Simulation summary

| compound | case | method | remark | polymorph energy of the bulk from which the slab was cut, measured from the monoclinic (P21/c) bulk [meV per cation] |
|---|---|---|---|---|
| Pca2_1 ZrO₂ (011) slab in vacuum (8 cation layers) | polar axis c, with 1 × (O replaced by 2 F) on each face per 38 Å² cell, faces named by its polarization as cut | PBEsol on r2SCAN+rVV10 geometries | not checked against measurements | 52.3 |
| free-standing (011)-oriented film of polar orthorhombic HfO₂ (Pmn21, 3 cation layers thick) | indexed on a 3.4 × 5.1 × 3.8 Å cell, bare, faces named by its polarization as cut | LDA on r2SCAN+rVV10 geometries | not checked against measurements | 101.0 |